First-principles data

- V2AlC(0001) on GdAlO3(100): r²SCAN+rVV10 (remark: this method failed a lab check: work of separation) work of separation W_sep 2.32 J/m²
- Pm-3m SrTiO3(110) on Pnma LaFeO3(100): r²SCAN+rVV10 work of separation W_sep 2.82 J/m², minimum interfacial distance 1.95 Å, interface dipole barrier -0.01 eV
- GaN/a-Nd0.9Si0.1O1.55 interface: r²SCAN with hybrid band edges (remark: a learned potential made the glass; 4f levels left out) valence-band offset ΔE_v (hole barrier) 0.253 eV
- Ni(001)–YSi(111) interface: r²SCAN+rVV10 equilibrium interfacial distance d_0 1.54 Å
- RbO(011) on K2Pt(110): r²SCAN+rVV10 work of separation W_sep 0.24 J/m², minimum interfacial distance 2.63 Å, interface dipole barrier -0.85 eV
- TlBr(110) covered by GeS(100): r²SCAN+rVV10 with HSE06 band edges valence band offset E_v(GeS) − E_v(TlBr) 0.62 eV, conduction band offset E_c(GeS) − E_c(TlBr) 0.45 eV
- Lu/AlGaSb2(001): r²SCAN with HSE06 band edges (remark: this method failed a lab check: a barrier's change between two contacts on one III–V crystal; this method failed a lab check: a barrier's change between two nitrides or other such compounds on Si or Ge) electron barrier height 0.18 eV, hole barrier height 0.67 eV
- Rh(001)–MgTiO3(10−14) interface: r²SCAN+rVV10 (remark: this method failed a lab check: a work of adhesion's change between two substrates) work of separation W_sep 1.38 J/m², work of adhesion W_ad (at most 2γ_metal) 1.38 J/m², contact angle 123 degrees